| crystal | system | method | substitution energy [eV] |
|---|---|---|---|
| Heusler AlCo$_{2}$Ta | Cr on the Al site, 1-in-8 replacement | r²SCAN+rVV10 | 1.54 |